Calculated properties

GaAlSr2Ge2 [Pmm2] / PBEsol+D3(BJ) (remark: doubtful: it includes the strain energy of another functional's geometry) / energy of mixing from SrAlGe and SrGaGe in the P-6m2 structure: 0.945 meV/atom
Ga3AlSr4Ge4 [P-6m2] / DFT (r2SCAN) (remark: doubtful: the cell and its end members may not have kept one structure) / energy of mixing from SrAlGe and SrGaGe in the P-6m2 structure: 1.443 meV/atom